Computed values

L12 TiCo3 [Pm-3m], Re substituting for Co, 16.7% Re / DFT (PBEsol) / density of electronic states g(E) within roughly 0.4 eV on either side of the Fermi level 1.262 states/eV per atom / total spin moment ms of the cell 0.009 Bohr magnetons / max. atomic spin moment ms 0.009 Bohr magnetons
tetragonal CdSiAs2 (cadmium silicon diarsenide) [P-4m2], aluminum on the silicon site, 1 out of 8 / DFT (PBEsol) / density of electronic states g(E) within roughly 0.4 eV on either side of the Fermi level 0.251 states/eV per atom
orthorhombic NiPtAl [Pnma] / DFT (PBEsol) / density of electronic states g(E) within roughly 0.4 eV on either side of the Fermi level 0.513 states/eV per atom / maximum phonon frequency at Γ (simulation cell) 342.7 cm-1 / alloy formation enthalpy from the Pnma parent compounds Pt2Al and Ni2Al -21.61 meV per atom
monoclinic CrPd3Au2 [P2/m] / HISS / density of electronic states g(E) within roughly 0.4 eV on either side of the Fermi level 0.207 states/eV per atom / max. atomic spin moment ms 3.685 Bohr magnetons
tetragonal Hf2Ti3CN4 [I4mm], zirconium on the hafnium site (next to 1 C and 5 N), with 25% zirconium / DFT (PBEsol) / density of electronic states g(E) within roughly 0.4 eV on either side of the Fermi level 0.352 states/eV per atom
monoclinic Ag4CuAl3 [P2/m], neutral silver vacancy (next to 4 Ag, 4 Al and 4 Cu), supercell of 32 atoms / OFR2 / density of electronic states g(E) within roughly 0.4 eV on either side of the Fermi level 0.270 states/eV per atom
mitrofanovite Pt3Te4, aluminum on the platinum site (next to 3 Pt and 3 Te), 1 out of 12 / DFT (PBEsol) / density of electronic states g(E) within roughly 0.4 eV on either side of the Fermi level 0.378 states/eV per atom
trigonal Fe6Ga2B [P31m] / HSE06 hybrid DFT / density of electronic states g(E) within roughly 0.4 eV on either side of the Fermi level 0.252 states/eV per atom / spin polarisation of the electronic states near the Fermi level -50.48 % / max. atomic spin moment ms 2.937 Bohr magnetons
rhombohedral MgPd5 [R32], gold on the palladium site (next to 2 Mg and 10 Pd), 1 out of 20 / DFT (PBEsol) / density of electronic states g(E) within roughly 0.4 eV on either side of the Fermi level 1.203 states/eV per atom
monoclinic Fe3PtPd3Ni5 [Pm], neutral platinum antisite on the iron site (next to 6 Ni, 4 Pd and 2 Pt), supercell of 24 atoms / HSE06 hybrid DFT / density of electronic states g(E) within roughly 0.4 eV on either side of the Fermi level 0.335 states/eV per atom / spin polarisation of the electronic states near the Fermi level -30.83 % / total spin moment ms of the cell 28.87 Bohr magnetons / max. atomic spin moment ms 3.666 Bohr magnetons
cubic PtCu3 [Pm-3m], lead on the platinum site, 1 out of 8 / HSE06 hybrid DFT / density of electronic states g(E) within roughly 0.4 eV on either side of the Fermi level 0.190 states/eV per atom
triclinic Sr3PdGa3 [P-1], neutral strontium vacancy (next to 5 Ga and 3 Pd), supercell of 28 atoms / r2SCAN meta-GGA / density of electronic states g(E) within roughly 0.4 eV on either side of the Fermi level 0.674 states/eV per atom